Computed values

With DFT-r2SCAN, we obtain for Bi1 F3 In2 O3 (P2₁/c) a net magnetic moment of 0.00 μB/atom.
Calculations on LiMgIn37CrN40 (Pm) with DFT-r2SCAN yield a net magnetic moment of 0.00 μB/atom.
With DFT-r2SCAN, we obtain for Cs2CuGaP2 (P42/m) a volume of 29.4 Å³/atom.
With r2SCAN+rVV10, we obtain for CsAlTaSi2N5 (P3) a formation energy of -1.20 eV/atom.
With DFT-r2SCAN, we obtain for Cr1 P2 (C2/m) a density of 5.03 g/cm³, an energy above competing phases of 82 meV/atom, a cohesive energy of 3.77 eV/atom and a states at Fermi level of 0.20 per eV per atom.
With r2SCAN+rVV10, we obtain for Cl1 O2 V1 (Ima2) a volume of 15.6 Å³/atom.
Calculations on Ge1 P1 Se1 (Pnna) with r2SCAN+rVV10 yield a bulk modulus of 27 GPa.
Calculations on Ca2Sn3GeP4 (R-3m) with DFT-r2SCAN yield a formation energy of -0.38 eV/atom.
With r2SCAN+rVV10, we obtain for In2 Ra1 Te4 (Cccm) a shear modulus of 11 GPa and a Young's modulus of 28 GPa.
With DFT-r2SCAN, we obtain for Cs1 O6 Ti3 (Cmcm) (remark: the magnetic order is undecided) a largest atomic moment of 0.38 μB, a magnetisation of 0.07 T and a lead of parallel spins over the best other order of 0.0 meV per magnetic atom.
Calculations on Ga2 Rh3 Ti1 (Cmmm) with DFT-PBEsol yield a volume of 13.7 Å³/atom.
Calculations on CsTa8Te12 (P-1) with vdW-DF-cx yield a volume of 34.4 Å³/atom.
With rev-vdW-DF2, we obtain for As16 P2 S15 Si15 (P1) a theoretical band gap of 0.30 eV.
Calculations on CuHgCdTe3 (C2/m) with r2SCAN+rVV10 yield a volume of 29.9 Å³/atom.
With r2SCANh, we obtain for Cu16 Mg7 Pt1 S8 Se24 Si8 (Cm) a formation energy of -0.69 eV/atom.
Calculations on N1 Y1 (Cmmm) with DFT-r2SCAN yield a theoretical band gap of 0.52 eV. Experimentally, N1 Y1 (Fm-3m) has a band gap of 1.5 eV.
With DFT-r2SCAN, we obtain for Ti4Si3As5 (P-42m) a shear modulus of 99 GPa and a Young's modulus of 237 GPa.
Calculations on Al10 Ge8 Tc9 (I4mm) with DFT-r2SCAN yield a bulk modulus of 188 GPa.
With DFT-r2SCAN, we obtain for Mn1 Rh1 Te1 (F4̄3m) a largest atomic moment of 4.06 μB, a magnetisation of 0.83 T, a size of the spin polarisation at Fermi level of 65 % and a lead of parallel spins over the best other order of 21 meV per magnetic atom.
Calculations on the Mo8 N18 Ta3 (320) surface (Amm2) with DFT-r2SCAN yield a surface energy of 2.19 J/m2.
With r2SCAN+rVV10, we obtain for the F24 Mo1 P7 Pt2 (101̄1) surface (R3m) a surface energy of 0.14 J/m2.
Calculations on Ac2 As1 K1 Te2 (P3̄m1) with r2SCAN+rVV10 yield a density of 6.02 g/cm³, an energy above competing phases of 17 meV/atom and a cohesive energy of 4.52 eV/atom.
Calculations on the O1 Sc2 Zr1 (100) surface (Cmmm) with DFT-r2SCAN yield a work function of 3.53 eV.
With HSE06+MBD, we obtain for As1 F5 (P6₃/mmc) (scheme: MBD, parts: molecules) a lattice energy in HSE06+MBD of 28.7 kJ/mol.
Calculations on the (111) surface of NiCu3 (Pm-3m) with RPBE yield an adsorption energy of whole H2S in RPBE of -0.34 eV.
With DFT-r2SCAN, we obtain for Zr5ZnGe3 (P63/mcm) a formation energy of -0.76 eV/atom.
With DFT-r2SCAN, we obtain for Ba2 Gd5 Sb3 Te4 (P3m1) a theoretical band gap of 0.00 eV.
Calculations on F6 Ni1 Pb2 (P3̄m1) with r2SCAN+U+rVV10 yield a formation energy of -2.46 eV/atom.
Calculations on Al1 Ca1 O6 Sm1 Ti1 (Pc) with DFT-r2SCAN yield a density of 5.55 g/cm³ and an energy above competing phases of 6 meV/atom.
With DFT-HSE06, we obtain for Ge7 Hf1 O16 (P2) a formation energy of -1.88 eV/atom.
With r2SCAN+U, we obtain for O6 Si2 V1 (P1̄) (element: Li) a theoretical band gap once filled with Li of 1.25 eV.
Calculations on the Ga6 Hf1 In1 Ni8 (110) surface (Pm3̄m) with RPBE (remark: relaxed again to a volume 8% larger than its try's) yield an adsorption energy of C by RPBE of 2.29 eV.